r²SCAN run on TaAg2CuSSe3 (Cm, no. 8) finished: average bond length from Ag to its 4 closest atoms = 2.625 Å, average bond length from Cu to its 4 closest atoms = 2.392 Å
PBEsol run on PuSF (P4/nmm, no. 129) finished: magnetic moment per atom = 1.67 μ_B/atom
PBEsol run on (001) AuCsTe surface (Pmma, no. 51), 14.5 Å thick film finished: E_surf = 0.09 J m-2
r²SCAN run on TaMgGe (P4/nmm, no. 129) finished: length of lattice vector a = 3.986 Å, cell parameter along the c axis = 7.008 Å, ρ = 8.286 g/cm^3, avg. NN distance rNN = 2.734 Å, shortest interatomic contact = 2.730 Å
r²SCAN run on BiSn2InCu4 (Pmm2, no. 25) finished: ρ = 8.813 g/cm^3, avg. NN distance rNN = 2.609 Å, length of lattice vector a = 4.198 Å, length of lattice vector b = 5.053 Å, cell parameter along the c axis = 7.243 Å, average bond length from Sn to its 6 closest atoms = 2.692 Å
LDA run on (11-20) PtSrBaGe surface (R3m, no. 160), 6.6 Å thick film finished: theoretical bandgap = 0.00 eV
PET-OMat-S (machine-learned potential) run on Ag2LiPt5 (Fmmm, no. 69) finished: V/N = 15.6 Å^3/atom
rVV10 run on Pt2SSe2Te (Pm, no. 6), neutral vacancy on the Se sublattice (site 4 of 4), 24-atom supercell, referenced to the pure elements finished: defect formation enthalpy ΔHf = 1.85 eV
PBEsol+DMFT run on (001) Rh2Cr surface (I4_1/amd, no. 141), 5.6 Å thick film finished: largest lasting magnetic moment of any d shell in the paramagnetic regime = 3.669 μB, instantaneous d-shell moment (maximum over sites) = 3.895 μB
HSE12s run on Al4Cu2Ag (Fmm2, no. 42) finished: N(E) within ~0.4 eV of EF = 0.300 states/eV per atom
PBEsol run on Zr5C2N3 (I4/mmm, no. 139) finished: N(E) within ~0.2 eV of EF = 0.270 states/eV per atom, VRH shear modulus G = 181.0 GPa, Young's modulus (Voigt–Reuss–Hill average) = 439.4 GPa, C11 = 489.3 GPa, C12 = 171.1 GPa, C13 = 104.7 GPa
WC run on (100) NiMgSi surface (P4/nmm, no. 129), 7.7 Å thick film finished: N(E) within ~0.2 eV of EF = 0.468 states/eV per atom
r²SCAN run on NaCl-type ScSe, B replacing Se, 1-in-16 replacement finished: N(E) within ~0.4 eV of EF = 0.584 states/eV per atom
HSE06 run on (100) SnTi3C surface (P4/mbm, no. 127), 8.9 Å thick film finished: theoretical bandgap = 0.00 eV
PBEsol run on Co7Rh (P-6m2, no. 187), Al replacing Co (site 1 of 3), 1-in-21 replacement finished: N(E) within ~0.4 eV of EF = 1.113 states/eV per atom, spin polarization ratio near the Fermi energy = -28.56 %, cell spin magnetic moment = 32.3 μB, largest local magnetic moment (spin contribution) = 1.675 μB
sX-LDA run on NiRb2H4 (I4/mmm, no. 139) finished: theoretical bandgap = 3.43 eV
PET-OMat-S (machine-learned potential) run on Co3Cu3Sn2 (Pmmm) finished: V/N = 13.5 Å^3/atom
HSE06 run on (100) Ti8Si surface (I4/mmm, no. 139), 8.6 Å thick film finished: N(E) within ~0.2 eV of EF = 0.713 states/eV per atom
HISS run on Zn2Si33C35 (R3, no. 146), far configuration (remark: doubtful: the run may have ended in a false, metastable or unconverged electronic or spin state) finished: theoretical electronic gap between occupied and empty levels = 0.000 eV
PBEsol run on GaAg3Ca3 (P-1, no. 2), Cd replacing Ga, 1-in-4 replacement finished: substitution energy = 0.32 eV
PBEsol run on Cu5Sc (P6/mmm, no. 191), Zn replacing Cu (6-fold site), 1-in-30 replacement finished: N(E) within ~0.4 eV of EF = 0.579 states/eV per atom
HSE06 run on (100) Al5Pd2Zr surface (I4/mmm, no. 139), 4.1 Å thick film finished: N(E) within ~0.2 eV of EF = 0.498 states/eV per atom
r²SCAN+rVV10 run on In2Pd3S2 (R-3m, no. 166), O replacing S, 1-in-8 replacement finished: substitution energy = 0.07 eV
r²SCAN run on (100) Au8Sb surface (I4/mmm, no. 139), 8.9 Å thick film finished: E_surf = 0.84 J m-2